Q: What does transition-state theory on r2SCAN+rVV10 give for the reaction O-H* + RuO4 → O-RuO3(OH)* at a full inhibitor layer of (dimethylamino)trimethylsilane (bound by SiMe3(NMe2) + H* → SiC3H9* + C2H7N; 2.8 per nm²), less one molecule per cell, on amorphous SiO2 with 4.1 OH per nm² (1.45 nm² cell, gas at 10 Pa) (remark: not checked against measurements; one patch of a glass that a learned potential made; the product can fall back, so it assumes a further step that takes 1 s; the slab has a lower form; with estimated vibrations)?
A: The log10 of the net turnover frequency in s⁻¹ at 150 °C, neglecting competing reactions is -20.7, the log10 of the net turnover frequency in s⁻¹ at 250 °C, neglecting competing reactions is -19.1 and the log10 of the net turnover frequency in s⁻¹ at 350 °C, neglecting competing reactions is -17.9.

Task: estimate the r2SCAN result for an O atom (neighbours Zn at 1.98 Å (which has 4 O), Ga at 2.13 Å (4 O), In at 2.17 Å (5 O), In at 2.25 Å (5 O); 2.69 Å from the defect) at an O vacancy (charge +1; the missing O was bonded to 2 Ga and 1 Zn; nearest metals Ga at 1.8 Å, Zn at 2.1 Å, Ga at 2.5 Å, In at 3.4 Å and In at 3.7 Å) in low-density amorphous InGaZnO₄ (5.24 g/cm³) (remark: a learned potential made the glass; this form is never the stable one in HSE06).
Answer: integrated s spin density within the atom's PAW sphere 0.008 electrons and p-orbital spin population in the atom's PAW sphere 0.053 electrons